crystal; case; method; remark; ¹⁷O NMR quadrupolar coupling parameter C_Q [MHz]
amorphous Ga-Zn-O with Ga:Zn = 5:1; "O atom (bonded to 2 Ga and 2 Zn; 3.36 Å from the defect) at an O vacancy (charge 0; the missing O was bonded to 3 Ga; nearest metals Ga at 1.5 Å, Ga at 1.9 Å, Ga at 2.5 Å, Ga at 3.1 Å and Ga at 3.5 Å)"; HSE06 on r²SCAN geometries; "such values missed their lab check; a learned potential made the glass"; -3.88